DFT results

## OOH adsorbed on Rh(111)
r²SCAN+rVV10//rev-vdW-DF2 results
remark: the same calculation in rev-vdW-DF2 missed its lab check; a bond is so stretched that an adsorbate may be little more than its pieces; some starts fell apart, so it may be short-lived; the slab's lower magnetic state isn't used
formation energy (against H2O(g) and H2(g)): 3.22 eV

## zinc blende gallium arsenide (space group F-43m, #216), $\mathrm{Fe_{i}}$ center
HSE06 results
remark: a lower state may be missing; spin-orbit coupling matters here, and is left out; less sure for a partly filled d or f shell; a charge may not be stable; this method missed its lab check
transition level above valence band (+2/+1): 0.17 eV
transition level below conduction band (+2/+1): 1.19 eV